LDA gives Sc2Co2Si in C2/c a density of states within about 0.2 eV of the Fermi level of 0.870 states/eV per atom.
HSE06 gives a (010)-oriented monoclinic BaScCuSe3 surface in P2_1/m (4.0 Å film) a mean distance to the nearest neighbour of 2.580 Å, a distance between the film's outermost nuclei of 3.074 Å and a shortest distance between two atoms of 2.378 Å.
r2SCAN gives a neutral Se vacancy (4-fold site) in ScZr4Se8 in R-3m (26-atom cell) a density of states within about 0.4 eV of the Fermi level of 0.440 states/eV per atom.
r2SCAN predicts that a Mn-on-Hf substitution in AlB2-type HfB2 (1 in 8) (remark: doubtful) has a spin polarisation near the Fermi level of 37.69 %.
r2SCAN+rVV10 predicts that a neutral Ag vacancy (site 3 of 7) in orthorhombic AuAg14Bi in Amm2 (32-atom cell, from the pure elements) has a defect formation energy of 0.77 eV.
r2SCAN gives Co21NiPt2 in Immm a net moment of 1.71 μB/atom.
PBEsol predicts that rhombohedral CdInAsS in R3m has a volume of 26.5 Å³/atom.
SOGGA gives an Ag-on-In substitution in tetragonal WIr2In in P4/mmm (1 in 8) a substitution energy of 0.05 eV.